Task: estimate the r2SCAN result for Fe2Ga3Si (Fd-3m, cubic).
Answer: shear modulus 60 GPa and Young's modulus 153 GPa

Task: estimate the r2SCAN result for Cu2GaBS4 (I-42m, tetragonal).
Answer: volume 16.2 Å³/atom

Q: What does r2SCAN give for Mg2Au6Ga (P42/mnm, tetragonal)?
A: The volume is 17.1 Å³/atom.

Task: estimate the r2SCAN result for CaMg2Bi2 (P-3m1, trigonal).
Answer: net magnetic moment 0.00 μB/atom

Task: estimate the HSE06 result for MgFe2PdO6 (R3).
Answer: calculated band gap 2.50 eV

Task: estimate the HSE06 result for SbAs3Te6 (R3m).
Answer: calculated least direct gap 0.45 eV and calculated band gap with spin-orbit coupling 0.21 eV

Task: estimate the HSE06 result for MgBeSe2 (I-42d, tetragonal).
Answer: formation energy -1.13 eV/atom

Task: estimate the r2SCAN result for AlHf4N3 (P63/mmc, hexagonal).
Answer: formation energy -1.54 eV/atom

Task: estimate the HSE06, intrinsic part, bands filled at 300 K result for Ca2Cu3 (Cmce, orthorhombic).
Answer: spin Hall conductivity in HSE06 104 ħ/e S/cm and spin Hall conductivity in HSE06 with the spin along its own flow 78 ħ/e S/cm

Q: What does r2SCAN give for the Bi3Cu2Sb3O14 (21-31) surface (R-3m, rhombohedral)?
A: The surface energy is 0.92 J/m2.

Task: estimate the r²SCAN, from the Fermi surface result for ZrGe (Pnma, orthorhombic).
Answer: mean plasma frequency 2.35 eV

Q: What does phonons alone in r²SCAN, at 300 K give for LiCu2Se2 (P-4m2, tetragonal)?
A: The mean free path of electrons at 300 K in r2SCAN is 7.1 nm.

Q: What does r²SCAN+rVV10 give for La3ZrO (Pm-3m, cubic)?
A: The bulk modulus is 66 GPa.

Q: What does r2SCAN give for Hf4CoGa (P4/nbm)?
A: The largest atomic moment is 1.15 μB, the magnetisation is 0.02 T, the size of the spin polarisation at Fermi level is 18 % and the lead of parallel spins over the best other order is 11 meV per magnetic atom.

Task: estimate the r²SCAN+rVV10 result for TiNb2C3 (C2/m, monoclinic).
Answer: formation energy -0.81 eV/atom

Q: What does strained cells' stresses (r²SCAN) give for Pb3(AsO4)2 (C2/c, monoclinic)?
A: The longitudinal modulus, as AMSET was given it is 58 GPa.